Relaxed structures from a DFT study of the reaction O-H* + Sn(OMe)4 → O-Sn(OMe)3* + MeOH (first ligand exchange) on hydroxylated α-Al2O3(0001), with 15.3 bridging OH per nm²

They can include metastable forms, forms that only their symmetry keeps from distorting, and reference structures, such as a clean host or a free molecule. Many lattices were held, and may come from another functional. Learned potentials proposed many of the starting structures, and made any amorphous part.

A slab (49 Al, 4 C, 33 H, 88 O and 1 Sn atoms), relaxed in r2SCAN+rVV10 with the first 35 atoms held:
175
Lattice="12.5758 0 0 -6.2879 10.891 0 0 0 25" pbc="T T F"
Al 0.001 0 6
Al 8.085 1.556 6
Al 3.594 3.112 6
Al -0.897 4.668 6
Al 7.187 6.224 6
Al 2.696 7.78 6
Al -1.796 9.335 6
O 11.002 0.59 6.137
O 1.299 1.069 6.137
O 3.871 1.453 6.137
O 6.511 2.146 6.137
O 9.383 2.625 6.137
O -0.621 3.009 6.137
O 2.019 3.702 6.137
O 4.892 4.181 6.137
O 7.464 4.565 6.137
O -2.472 5.258 6.137
O 0.401 5.737 6.137
O 2.972 6.121 6.137
O 5.612 6.814 6.137
O -4.091 7.293 6.137
O -1.519 7.677 6.137
O 1.121 8.369 6.137
O 3.994 8.848 6.137
O 6.565 9.233 6.137
O -3.37 9.925 6.137
O -0.498 10.404 6.137
O 2.074 10.788 6.137
Al 5.39 1.038 7.002
Al 0.899 2.594 7.002
Al 8.984 4.149 7.002
Al 4.492 5.705 7.002
Al 0.001 7.261 7.002
Al -4.49 8.817 7.002
Al 3.594 10.373 7.002
Al 2.695 0.518 7.28
Al 10.78 2.074 7.28
Al 6.292 3.631 7.277
Al 1.796 5.188 7.276
Al -2.695 6.743 7.277
Al 5.391 8.299 7.281
Al 0.899 9.855 7.277
O 4.276 0.067 8.278
O 6.789 0.557 8.274
O 9.602 0.93 8.276
O -0.212 1.622 8.281
O 2.296 2.122 8.284
O 5.11 2.489 8.276
O 7.871 3.176 8.277
O 10.381 3.669 8.273
O 0.62 4.043 8.283
O 3.376 4.732 8.277
O 5.887 5.225 8.278
O 8.698 5.598 8.276
O -1.118 6.292 8.27
O 1.399 6.782 8.275
O 4.206 7.152 8.28
O 6.97 7.846 8.28
O -3.095 8.339 8.276
O -0.285 8.712 8.275
O 2.482 9.401 8.276
O 4.993 9.893 8.279
O -4.774 10.269 8.279
Al 8.09 1.551 9.149
Al 3.602 3.113 9.136
Al -0.905 4.668 9.143
Al 7.189 6.223 9.155
Al 2.694 7.781 9.151
Al -1.8 9.335 9.151
Al -6.285 10.89 9.155
Al 5.395 1.031 9.605
Al 0.899 2.595 9.613
Al 8.977 4.147 9.608
Al 4.495 5.709 9.602
Al -0.01 7.274 9.596
Al -4.495 8.815 9.612
Al 3.596 10.366 9.611
O 3.86 1.67 10.443
O 0.187 5.633 10.427
O 1.311 8.257 10.449
O 8.367 0.116 10.458
O 11.191 0.475 10.466
O 1.118 0.968 10.471
O 6.704 2.028 10.452
O 9.203 2.516 10.459
O -0.619 3.233 10.461
O 2.216 3.611 10.501
O 4.695 4.077 10.468
O 7.458 4.785 10.458
O -2.292 5.139 10.463
O 2.97 6.318 10.465
O 5.798 6.702 10.463
O 8.298 7.182 10.463
O -1.522 7.901 10.458
O 3.809 8.73 10.464
O 6.567 9.457 10.468
O -3.187 9.812 10.466
O -0.681 10.294 10.459
Al 1.731 5.212 11.328
Al 2.696 0.51 11.4
Al 10.783 2.07 11.385
Al 6.302 3.615 11.392
Al -2.695 6.738 11.384
Al 5.395 8.292 11.404
Al 0.907 9.846 11.383
Al 12.556 0.016 11.727
Al 8.069 1.571 11.717
Al 3.611 3.079 11.686
Al -0.923 4.68 11.715
Al 7.166 6.232 11.725
Al 2.681 7.79 11.726
Al -1.814 9.355 11.718
O 5.138 2.629 12.53
H 4.11 5.264 12.546
O 1.551 6.644 12.524
O 6.948 0.433 12.599
O 9.611 1.098 12.564
O -0.416 1.547 12.622
O 2.465 2.024 12.61
H 0.339 2.163 12.625
O 7.669 3.091 12.615
O -2.032 3.551 12.614
O 0.642 4.247 12.563
O 6.018 5.109 12.573
O 8.711 5.759 12.558
O -1.316 6.21 12.613
H -0.572 6.839 12.612
O 4.22 7.315 12.558
O 6.773 7.758 12.625
O -2.943 8.221 12.599
H 7.532 8.367 12.649
O -0.275 8.873 12.566
O 2.27 9.308 12.622
O 5.14 9.776 12.605
O -4.765 10.448 12.577
O -2.218 10.876 12.616
H 4.81 0.617 12.657
H 8.412 3.718 12.651
H 3.028 9.918 12.656
O 3.347 4.656 12.754
H 7.337 0.158 13.433
H -1.621 3.264 13.435
H -2.563 7.939 13.435
H 5.488 9.477 13.449
H 9.769 1.369 13.469
H 2.801 1.805 13.49
H 5.288 2.92 13.451
H 0.721 4.609 13.465
H 6.202 4.805 13.475
H 8.874 5.979 13.475
H 1.586 6.406 13.469
H 4.286 7.433 13.512
H -0.117 9.163 13.465
H -4.593 10.71 13.482
H 0.824 2.486 14.806
Sn 3.383 4.618 14.843
O 5.28 3.879 14.899
O 1.496 5.384 14.878
H 5.997 6.78 14.909
O 4 6.425 15.428
O 2.779 2.826 15.473
H 6.734 2.652 15.629
C 1.417 2.517 15.728
H -0.028 6.464 15.702
C 5.347 6.704 15.79
C 5.777 3.073 15.957
C 0.978 6.124 15.972
H 1.391 1.524 16.192
H 5.09 2.256 16.201
H 1.605 6.992 16.196
H 5.35 7.67 16.308
H 0.945 3.224 16.419
H 5.769 5.954 16.467
H 5.954 3.665 16.866
H 0.897 5.507 16.877

A slab (49 Al, 3 C, 29 H, 87 O and 1 Sn atoms), relaxed in r2SCAN+rVV10 with the first 35 atoms held:
169
Lattice="12.5758 0 0 -6.2879 10.891 0 0 0 25" pbc="T T F"
Al 0.001 0 6
Al 8.085 1.556 6
Al 3.594 3.112 6
Al -0.897 4.668 6
Al 7.187 6.224 6
Al 2.696 7.78 6
Al -1.796 9.335 6
O 11.002 0.59 6.137
O 1.299 1.069 6.137
O 3.871 1.453 6.137
O 6.511 2.146 6.137
O 9.383 2.625 6.137
O -0.621 3.009 6.137
O 2.019 3.702 6.137
O 4.892 4.181 6.137
O 7.464 4.565 6.137
O -2.472 5.258 6.137
O 0.401 5.737 6.137
O 2.972 6.121 6.137
O 5.612 6.814 6.137
O -4.091 7.293 6.137
O -1.519 7.677 6.137
O 1.121 8.369 6.137
O 3.994 8.848 6.137
O 6.565 9.233 6.137
O -3.37 9.925 6.137
O -0.498 10.404 6.137
O 2.074 10.789 6.137
Al 5.391 1.038 7.002
Al 0.899 2.594 7.002
Al 8.984 4.149 7.002
Al 4.492 5.705 7.002
Al 0.001 7.261 7.002
Al -4.491 8.817 7.002
Al 3.594 10.373 7.002
Al 2.696 0.52 7.277
Al 10.781 2.076 7.28
Al 6.288 3.63 7.277
Al 1.796 5.186 7.279
Al -2.692 6.742 7.279
Al 5.389 8.3 7.278
Al 0.898 9.854 7.277
O 4.276 0.063 8.274
O 6.789 0.557 8.272
O 9.6 0.932 8.277
O -0.216 1.624 8.278
O 2.295 2.115 8.272
O 5.107 2.487 8.271
O 7.867 3.181 8.283
O 10.38 3.672 8.277
O 0.615 4.043 8.275
O 3.378 4.738 8.278
O 5.89 5.232 8.278
O 8.696 5.597 8.281
O -1.115 6.289 8.277
O 1.399 6.781 8.274
O 4.212 7.158 8.282
O 6.966 7.845 8.285
O -3.095 8.337 8.276
O -0.283 8.71 8.272
O 2.486 9.402 8.28
O 4.992 9.895 8.28
O -4.773 10.267 8.274
Al 0.005 0.006 9.147
Al 8.087 1.551 9.147
Al 3.593 3.109 9.148
Al 7.186 6.222 9.146
Al 2.694 7.777 9.146
Al -1.791 9.331 9.149
Al -0.894 4.667 9.155
Al 5.381 1.031 9.599
Al 0.9 2.602 9.612
Al 8.981 4.151 9.609
Al 4.477 5.703 9.61
Al -0.001 7.256 9.608
Al -4.484 8.821 9.601
Al 3.593 10.375 9.61
O 3.865 1.676 10.444
O 6.7 2.021 10.446
O 4.719 4.074 10.44
O 1.304 8.275 10.44
O 6.57 9.466 10.447
O 8.363 0.123 10.459
O 11.187 0.478 10.469
O 1.112 0.967 10.461
O 9.195 2.521 10.463
O -0.623 3.233 10.463
O 2.21 3.597 10.458
O 7.443 4.793 10.481
O -2.292 5.145 10.465
O 0.212 5.624 10.455
O 2.974 6.362 10.467
O 5.775 6.692 10.502
O 8.297 7.182 10.453
O -1.521 7.902 10.455
O 3.814 8.743 10.485
O -3.185 9.813 10.461
O -0.687 10.298 10.455
Al 6.273 3.588 11.343
Al 5.414 8.322 11.345
Al 2.7 0.521 11.386
Al 10.782 2.079 11.389
Al 1.805 5.186 11.42
Al -2.682 6.742 11.384
Al 0.892 9.861 11.381
Al -0.018 0.034 11.719
Al 8.065 1.578 11.718
Al 3.573 3.133 11.714
Al -0.911 4.689 11.727
Al 7.185 6.257 11.71
Al 2.629 7.795 11.704
Al -1.819 9.358 11.719
O 5.127 2.679 12.533
O 6.933 0.454 12.592
H 4.817 0.611 12.645
O 9.602 1.101 12.565
O -0.428 1.545 12.626
O 2.45 1.99 12.594
O 7.661 3.129 12.594
O -2.055 3.56 12.598
H 8.442 3.713 12.594
O 0.615 4.215 12.587
O 3.196 4.653 12.566
O 8.706 5.773 12.564
O -1.321 6.215 12.615
O 1.51 6.676 12.557
H -0.548 6.81 12.633
O 6.761 7.781 12.577
O -2.946 8.223 12.597
H 7.51 8.404 12.623
O -0.276 8.89 12.554
O 2.268 9.324 12.615
O 5.158 9.763 12.614
H 3.003 9.962 12.631
O -4.771 10.43 12.561
O -2.219 10.879 12.616
H 0.319 2.171 12.664
O 6.075 5.143 12.742
O 4.165 7.369 12.703
H 7.287 0.184 13.443
H 2.83 1.747 13.444
H -1.679 3.295 13.443
H 6.621 4.657 13.386
H -2.559 7.939 13.431
H 4.283 7.997 13.433
H 5.606 9.489 13.423
H 9.779 1.337 13.476
H 5.21 2.892 13.484
H 0.827 4.492 13.483
H 8.87 6.014 13.477
H 1.745 6.464 13.496
H -0.098 9.107 13.469
H -4.595 10.694 13.465
Sn 4.265 5.557 13.956
O 4.937 3.89 14.902
O 2.484 5.94 14.882
H 7.262 7.093 14.92
O 5.213 6.866 15.154
C 6.526 6.636 15.6
H 6.761 5.564 15.693
H 2.573 7.873 15.677
C 2.358 6.836 15.972
C 4.553 3.693 16.249
H 1.327 6.788 16.341
H 3.466 3.581 16.354
H 5.034 2.784 16.625
H 6.653 7.086 16.593
H 3.036 6.581 16.793
H 4.866 4.532 16.886

A slab (49 Al, 3 C, 29 H, 87 O and 1 Sn atoms), relaxed in r2SCAN+rVV10 with the first 35 atoms held:
169
Lattice="12.5758 0 0 -6.2879 10.891 0 0 0 25" pbc="T T F"
Al 0.001 0 6
Al 8.085 1.556 6
Al 3.594 3.112 6
Al -0.897 4.668 6
Al 7.187 6.224 6
Al 2.696 7.78 6
Al -1.796 9.335 6
O 11.002 0.59 6.137
O 1.299 1.069 6.137
O 3.871 1.453 6.137
O 6.511 2.146 6.137
O 9.383 2.625 6.137
O -0.621 3.009 6.137
O 2.019 3.702 6.137
O 4.892 4.181 6.137
O 7.464 4.565 6.137
O -2.472 5.258 6.137
O 0.401 5.737 6.137
O 2.972 6.121 6.137
O 5.612 6.814 6.137
O -4.091 7.293 6.137
O -1.519 7.677 6.137
O 1.121 8.369 6.137
O 3.994 8.848 6.137
O 6.565 9.233 6.137
O -3.37 9.925 6.137
O -0.498 10.404 6.137
O 2.074 10.789 6.137
Al 5.391 1.038 7.002
Al 0.899 2.594 7.002
Al 8.984 4.149 7.002
Al 4.492 5.705 7.002
Al 0.001 7.261 7.002
Al -4.491 8.817 7.002
Al 3.594 10.373 7.002
Al 2.696 0.52 7.277
Al 10.781 2.076 7.28
Al 6.288 3.63 7.277
Al 1.796 5.186 7.279
Al -2.692 6.742 7.279
Al 5.389 8.3 7.278
Al 0.898 9.854 7.277
O 4.276 0.063 8.274
O 6.789 0.557 8.272
O 9.6 0.933 8.277
O -0.216 1.624 8.278
O 2.295 2.115 8.272
O 5.107 2.486 8.271
O 7.867 3.181 8.284
O 10.38 3.672 8.277
O 0.615 4.042 8.275
O 3.378 4.737 8.278
O 5.89 5.232 8.278
O 8.696 5.597 8.282
O -1.115 6.289 8.277
O 1.399 6.781 8.274
O 4.212 7.158 8.282
O 6.966 7.845 8.285
O -3.096 8.337 8.276
O -0.283 8.71 8.271
O 2.486 9.402 8.28
O 4.992 9.895 8.28
O -4.773 10.267 8.274
Al 0.005 0.006 9.147
Al 8.087 1.551 9.147
Al 3.593 3.108 9.147
Al 7.186 6.222 9.146
Al 2.693 7.777 9.145
Al -1.791 9.331 9.149
Al -0.895 4.667 9.156
Al 5.381 1.031 9.599
Al 0.9 2.602 9.612
Al 8.981 4.151 9.61
Al 4.477 5.703 9.61
Al -0.002 7.256 9.608
Al -4.484 8.821 9.601
Al 3.593 10.375 9.61
O 3.865 1.676 10.445
O 6.7 2.021 10.447
O 4.72 4.073 10.44
O 1.304 8.275 10.439
O 6.57 9.466 10.447
O 8.363 0.123 10.458
O 11.187 0.478 10.469
O 1.112 0.966 10.461
O 9.195 2.521 10.464
O -0.622 3.233 10.464
O 2.21 3.596 10.458
O 7.442 4.793 10.482
O -2.292 5.145 10.465
O 0.212 5.624 10.455
O 2.974 6.362 10.466
O 5.775 6.691 10.502
O 8.297 7.182 10.454
O -1.521 7.902 10.454
O 3.814 8.743 10.484
O -3.185 9.813 10.461
O -0.687 10.298 10.454
Al 6.273 3.587 11.343
Al 5.414 8.322 11.345
Al 2.7 0.521 11.386
Al 10.782 2.079 11.39
Al 1.805 5.186 11.419
Al -2.682 6.742 11.384
Al 0.892 9.861 11.38
Al -0.018 0.034 11.719
Al 8.065 1.578 11.718
Al 3.574 3.133 11.714
Al -0.909 4.689 11.728
Al 7.185 6.257 11.711
Al 2.628 7.796 11.703
Al -1.82 9.358 11.718
O 5.127 2.68 12.535
O 6.934 0.454 12.592
H 4.818 0.61 12.645
O 9.602 1.102 12.565
O -0.428 1.544 12.627
O 2.451 1.99 12.595
O 7.661 3.128 12.595
O -2.054 3.56 12.599
H 8.442 3.713 12.594
O 0.616 4.216 12.587
O 3.198 4.655 12.562
O 8.706 5.773 12.565
O -1.321 6.216 12.615
O 1.509 6.677 12.555
H -0.548 6.811 12.632
O 6.761 7.781 12.578
O -2.946 8.223 12.597
H 7.509 8.404 12.623
O -0.277 8.89 12.554
O 2.267 9.325 12.613
O 5.157 9.762 12.613
H 3.003 9.962 12.63
O -4.771 10.43 12.561
O -2.219 10.879 12.616
H 0.319 2.17 12.665
O 6.075 5.144 12.745
O 4.163 7.367 12.701
H 7.291 0.181 13.441
H 2.833 1.745 13.443
H -1.677 3.295 13.443
H 6.623 4.658 13.388
H -2.558 7.939 13.43
H 4.28 7.992 13.434
H 5.603 9.488 13.423
H 9.779 1.337 13.476
H 5.211 2.894 13.485
H 0.835 4.495 13.483
H 8.871 6.014 13.478
H 1.738 6.471 13.496
H -0.098 9.11 13.468
H -4.595 10.695 13.465
Sn 4.261 5.555 13.957
O 4.944 3.899 14.913
O 2.47 5.91 14.871
H 7.251 7.101 14.932
O 5.2 6.882 15.144
C 6.507 6.653 15.609
H 6.737 5.582 15.715
C 2.298 6.636 16.075
H 1.321 7.136 16.052
C 4.519 3.696 16.247
H 3.077 7.39 16.221
H 3.434 3.535 16.311
H 5.024 2.811 16.65
H 6.624 7.113 16.599
H 4.77 4.552 16.888
H 2.311 5.962 16.942

A slab (49 Al, 3 C, 29 H, 87 O and 1 Sn atoms), relaxed in r2SCAN+rVV10 with the first 35 atoms held:
169
Lattice="12.5758 0 0 -6.2879 10.891 0 0 0 25" pbc="T T F"
Al 0.001 0 6
Al 8.085 1.556 6
Al 3.594 3.112 6
Al -0.897 4.668 6
Al 7.187 6.224 6
Al 2.696 7.78 6
Al -1.796 9.335 6
O 11.002 0.59 6.137
O 1.299 1.069 6.137
O 3.871 1.453 6.137
O 6.511 2.146 6.137
O 9.383 2.625 6.137
O -0.621 3.009 6.137
O 2.019 3.702 6.137
O 4.892 4.181 6.137
O 7.464 4.565 6.137
O -2.472 5.258 6.137
O 0.401 5.737 6.137
O 2.972 6.121 6.137
O 5.612 6.814 6.137
O -4.091 7.293 6.137
O -1.519 7.677 6.137
O 1.121 8.369 6.137
O 3.994 8.848 6.137
O 6.565 9.233 6.137
O -3.37 9.925 6.137
O -0.498 10.404 6.137
O 2.074 10.789 6.137
Al 5.391 1.038 7.002
Al 0.899 2.594 7.002
Al 8.984 4.149 7.002
Al 4.492 5.705 7.002
Al 0.001 7.261 7.002
Al -4.491 8.817 7.002
Al 3.594 10.373 7.002
Al 2.696 0.52 7.277
Al 10.781 2.077 7.28
Al 6.288 3.63 7.278
Al 1.796 5.186 7.279
Al -2.692 6.742 7.279
Al 5.389 8.3 7.278
Al 0.898 9.854 7.277
O 4.277 0.063 8.274
O 6.789 0.556 8.272
O 9.6 0.932 8.277
O -0.217 1.624 8.278
O 2.295 2.115 8.272
O 5.107 2.486 8.271
O 7.867 3.182 8.284
O 10.38 3.672 8.278
O 0.614 4.043 8.275
O 3.378 4.738 8.278
O 5.891 5.232 8.278
O 8.696 5.596 8.282
O -1.115 6.289 8.277
O 1.399 6.781 8.274
O 4.212 7.158 8.282
O 6.965 7.845 8.284
O -3.095 8.337 8.275
O -0.283 8.71 8.272
O 2.486 9.402 8.281
O 4.992 9.895 8.28
O -4.773 10.267 8.273
Al 0.006 0.006 9.147
Al 8.087 1.551 9.147
Al 3.593 3.109 9.146
Al 7.186 6.222 9.146
Al 2.694 7.777 9.145
Al -1.792 9.331 9.148
Al -0.896 4.667 9.156
Al 5.382 1.031 9.599
Al 0.899 2.602 9.612
Al 8.98 4.151 9.61
Al 4.477 5.703 9.61
Al -0.002 7.256 9.608
Al -4.484 8.821 9.601
Al 3.593 10.375 9.61
O 3.866 1.676 10.444
O 6.7 2.021 10.447
O 4.72 4.073 10.437
O 1.305 8.275 10.441
O 6.571 9.467 10.445
O 8.363 0.123 10.459
O 11.187 0.478 10.47
O 1.112 0.967 10.46
O 9.195 2.521 10.464
O -0.622 3.233 10.464
O 2.21 3.595 10.457
O 7.442 4.793 10.484
O -2.292 5.145 10.466
O 0.212 5.624 10.455
O 2.973 6.362 10.466
O 5.774 6.692 10.502
O 8.297 7.181 10.452
O -1.52 7.902 10.455
O 3.815 8.742 10.486
O -3.185 9.813 10.46
O -0.686 10.298 10.455
Al 6.272 3.587 11.344
Al 5.418 8.323 11.346
Al 2.7 0.521 11.384
Al 10.782 2.079 11.39
Al 1.804 5.184 11.416
Al -2.684 6.742 11.384
Al 0.893 9.862 11.382
Al -0.019 0.034 11.72
Al 8.065 1.579 11.719
Al 3.576 3.131 11.71
Al -0.909 4.69 11.729
Al 7.182 6.258 11.714
Al 2.63 7.796 11.704
Al -1.818 9.359 11.717
O 5.127 2.678 12.535
O 6.933 0.455 12.591
H 4.817 0.614 12.644
O 9.602 1.102 12.565
O -0.428 1.545 12.627
O 2.452 1.991 12.596
O 7.66 3.129 12.594
O -2.053 3.56 12.599
H 8.439 3.716 12.596
O 0.617 4.217 12.587
O 3.197 4.652 12.559
O 8.703 5.774 12.568
O -1.322 6.217 12.616
O 1.511 6.676 12.556
H -0.551 6.814 12.63
O 6.764 7.782 12.572
O -2.945 8.224 12.596
H 7.513 8.403 12.626
O -0.276 8.89 12.554
O 2.268 9.324 12.615
O 5.16 9.76 12.616
H 3.003 9.962 12.632
O -4.769 10.432 12.559
O -2.219 10.88 12.616
H 0.319 2.17 12.664
O 6.068 5.146 12.747
O 4.162 7.369 12.708
H 7.279 0.193 13.448
H 2.839 1.732 13.437
H -1.679 3.295 13.444
H 6.619 4.672 13.396
H -2.558 7.943 13.43
H 4.276 7.999 13.438
H 5.612 9.474 13.42
H 9.781 1.335 13.477
H 5.209 2.95 13.474
H 0.841 4.49 13.483
H 8.863 6.035 13.476
H 1.723 6.46 13.496
H -0.096 9.11 13.469
H -4.593 10.688 13.465
Sn 4.249 5.567 13.952
O 4.974 3.92 14.903
O 2.434 5.831 14.878
O 5.18 6.959 15.065
H 3.163 3.332 15.778
C 4.245 3.351 15.973
H 4.589 2.321 16.128
C 2.286 6.545 16.089
H 2.875 7.47 16.103
H 1.229 6.804 16.221
H 6.275 5.663 16.286
C 5.78 6.643 16.299
H 6.538 7.404 16.524
H 4.406 3.906 16.908
H 2.592 5.935 16.952
H 5.053 6.64 17.125

A slab (49 Al, 3 C, 29 H, 87 O and 1 Sn atoms), relaxed in r2SCAN+rVV10 with the first 35 atoms held:
169
Lattice="12.5758 0 0 -6.2879 10.891 0 0 0 25" pbc="T T F"
Al 0.001 0 6
Al 8.085 1.556 6
Al 3.594 3.112 6
Al -0.897 4.668 6
Al 7.187 6.224 6
Al 2.696 7.78 6
Al -1.796 9.335 6
O 11.002 0.59 6.137
O 1.299 1.069 6.137
O 3.871 1.453 6.137
O 6.511 2.146 6.137
O 9.383 2.625 6.137
O -0.621 3.009 6.137
O 2.019 3.702 6.137
O 4.892 4.181 6.137
O 7.464 4.565 6.137
O -2.472 5.258 6.137
O 0.401 5.737 6.137
O 2.972 6.121 6.137
O 5.612 6.814 6.137
O -4.091 7.293 6.137
O -1.519 7.677 6.137
O 1.121 8.369 6.137
O 3.994 8.848 6.137
O 6.565 9.233 6.137
O -3.37 9.925 6.137
O -0.498 10.404 6.137
O 2.074 10.788 6.137
Al 5.39 1.038 7.002
Al 0.899 2.594 7.002
Al 8.984 4.149 7.002
Al 4.492 5.705 7.002
Al 0.001 7.261 7.002
Al -4.49 8.817 7.002
Al 3.594 10.373 7.002
Al 2.696 0.52 7.277
Al 10.781 2.076 7.28
Al 6.288 3.63 7.277
Al 1.796 5.186 7.28
Al -2.692 6.742 7.279
Al 5.389 8.3 7.278
Al 0.898 9.854 7.278
O 4.277 0.063 8.275
O 6.789 0.556 8.272
O 9.6 0.932 8.277
O -0.216 1.624 8.278
O 2.295 2.116 8.272
O 5.107 2.487 8.271
O 7.867 3.181 8.283
O 10.38 3.672 8.278
O 0.615 4.043 8.275
O 3.378 4.738 8.278
O 5.89 5.232 8.278
O 8.697 5.597 8.282
O -1.115 6.289 8.278
O 1.399 6.781 8.274
O 4.212 7.158 8.283
O 6.966 7.845 8.285
O -3.095 8.337 8.276
O -0.283 8.71 8.272
O 2.486 9.402 8.281
O 4.992 9.895 8.28
O -4.773 10.267 8.274
Al 0.005 0.006 9.147
Al 8.086 1.551 9.147
Al 3.593 3.109 9.147
Al 7.186 6.222 9.146
Al 2.693 7.777 9.147
Al -1.791 9.331 9.15
Al -0.894 4.667 9.156
Al 5.381 1.031 9.6
Al 0.9 2.602 9.613
Al 8.982 4.151 9.61
Al 4.477 5.703 9.61
Al -0.001 7.256 9.609
Al -4.484 8.821 9.601
Al 3.592 10.376 9.61
O 3.865 1.676 10.444
O 6.7 2.021 10.446
O 4.719 4.074 10.439
O 1.305 8.275 10.442
O 6.57 9.466 10.447
O 8.362 0.123 10.46
O 11.187 0.478 10.469
O 1.112 0.967 10.461
O 9.195 2.521 10.464
O -0.622 3.233 10.464
O 2.21 3.597 10.458
O 7.443 4.793 10.481
O -2.291 5.145 10.465
O 0.213 5.624 10.456
O 2.974 6.362 10.468
O 5.776 6.692 10.502
O 8.297 7.182 10.454
O -1.521 7.902 10.455
O 3.814 8.743 10.485
O -3.185 9.813 10.462
O -0.687 10.298 10.456
Al 6.273 3.588 11.342
Al 5.414 8.322 11.346
Al 2.7 0.521 11.386
Al 10.782 2.079 11.39
Al 1.805 5.186 11.42
Al -2.681 6.742 11.385
Al 0.892 9.861 11.383
Al -0.018 0.034 11.719
Al 8.065 1.579 11.718
Al 3.574 3.133 11.713
Al -0.91 4.689 11.728
Al 7.186 6.257 11.711
Al 2.629 7.796 11.705
Al -1.819 9.359 11.719
O 5.128 2.679 12.532
O 6.931 0.456 12.591
H 4.817 0.612 12.644
O 9.602 1.102 12.565
O -0.427 1.545 12.626
O 2.45 1.99 12.594
O 7.661 3.129 12.594
O -2.053 3.559 12.599
H 8.441 3.714 12.593
O 0.616 4.216 12.587
O 3.197 4.653 12.566
O 8.706 5.772 12.564
O -1.321 6.216 12.617
O 1.512 6.676 12.559
H -0.549 6.812 12.634
O 6.761 7.782 12.578
O -2.947 8.223 12.598
H 7.51 8.405 12.623
O -0.277 8.89 12.555
O 2.267 9.324 12.616
O 5.157 9.763 12.614
H 3.001 9.963 12.633
O -4.771 10.431 12.561
O -2.219 10.879 12.616
H 0.319 2.17 12.664
O 6.076 5.145 12.743
O 4.165 7.368 12.703
H 2.83 1.747 13.443
H -1.677 3.293 13.443
H 6.62 4.656 13.387
H -2.562 7.94 13.432
H 4.286 7.992 13.436
H 5.604 9.49 13.424
H 7.269 0.197 13.452
H 9.779 1.336 13.477
H 5.212 2.898 13.482
H 0.831 4.491 13.484
H 8.873 6.01 13.478
H 1.74 6.468 13.499
H -0.097 9.104 13.47
H -4.596 10.696 13.465
Sn 4.265 5.555 13.957
O 4.955 3.892 14.898
O 2.483 5.92 14.886
H 7.249 7.101 14.914
O 5.2 6.875 15.153
C 6.514 6.658 15.604
H 6.751 5.59 15.724
H 2.562 7.799 15.805
C 2.363 6.742 16.033
C 4.583 3.662 16.242
H 3.492 3.633 16.368
H 1.339 6.656 16.416
H 4.994 2.697 16.559
H 6.638 7.134 16.586
H 3.058 6.442 16.826
H 4.979 4.439 16.912
